First-principles data

Within PW91, R-diniobium pentoxide (+1% uniaxial strain along [100]) is found to have an effective mass of electrons of 0.66 m_0. Measurements on Nb2O5 (α) find an electron mass of 4 m_e (oxygen-deficient, n-type, Seebeck effect). ordered Ge$_{0.3}$Si$_{0.7}$ (Imm2) (-1.5% biaxial strain in the (001) plane) was studied in rVV10, where its effective mass of electrons equals 0.25 m_0.